DFT results

Formula & Symmetry & Case & Method & Remark & Result \\
\hline
Ga2Al4N3As3 & Cm & +1.6% uniaxial strain along [100] & PET-MAD-S 1.6 (machine-learned potential) & doubtful: this method may have relaxed the cell to another structure than the given one; without LO-TO splitting & top optical phonon 724 cm⁻¹ \\
zinc-blende magnesium selenide & F-43m & -2.25% biaxial strain in the (110) plane & WC & - & volume 25.6 Å³ per atom \\
BaSrMgTeO6 & Cm & - & SevenNet-0 (machine-learned potential) & doubtful: the cell is unstable against strain in DFT & bulk modulus 117 GPa \\
MgZn2Se3 & P3m1 & - & PET-MAD-S 1.6 (machine-learned potential) & - & elastic constant C44 20.38 GPa; Poisson's ratio (Hill average) 0.306; longitudinal speed of sound in a polycrystal 4.402 km/s; transverse speed of sound in a polycrystal 2.325 km/s; elastic Debye temperature 268.7 K \\